DFT results

* a-HfO$_2$ with an OH site density of 6.7 sites/nm², reaction [C8H17S]* + HfCp(NMe2)3 → NMe2* + [C8H17S]Hf(C5H5)(NMe2)2 (HfCp(NMe2)3 = (cyclopentadienyl)tris(dimethylamido)hafnium) at a full inhibitor layer of 1-octanethiol (bound by OctSH + OH* → C8H17S* + H2O; 4.2 per nm²), less one molecule per cell,, 1.19 nm² of surface per supercell: ωB97M-V//r²SCAN+rVV10 (remark: not checked against measurements; from a constrained structure, not a true saddle; one patch of a glass that a learned potential made) transition-state level, with the zero of energy at the separated reactants -0.02 eV, activation barrier relative to the adsorbed state 1.08 eV
* pristine W(110), reaction Hf(NMe2)4 → Hf(NMe2)3* + NMe2* (Hf(NMe2)4 = tetrakis(dimethylamido)hafnium) at a full inhibitor layer of acetone (bound by acetone → C3H5O* + ½ H2; 4.7 per nm²), 1.48 nm² of surface per supercell: rev-vdW-DF2//r²SCAN+rVV10 (remark: not checked against measurements; a structure isn't fully relaxed; from a constrained structure, not a true saddle) transition-state level, with the zero of energy at the separated reactants 2.91 eV, activation barrier relative to the adsorbed state 3.57 eV, E$_{TS}$(inhibited) − E$_{TS}$(uninhibited), each at its best site 5.91 eV
* clean TiN(100), reaction [C4H9S]* + ZnEt2 → Et* + [C4H9S]ZnEt (ZnEt2 = diethylzinc) at a full inhibitor layer of butanethiol (bound by BuSH → C4H9S* + ½ H2; 5.6 per nm²), 1.78 nm² of surface per supercell: rev-vdW-DF2//r²SCAN+rVV10 (remark: not checked against measurements; from a constrained structure, not a true saddle; the products lie above the transition state; the reference layer relaxed to a lower form; the top may be a constrained point on the way into the layer) transition-state level, with the zero of energy at the separated reactants 1.68 eV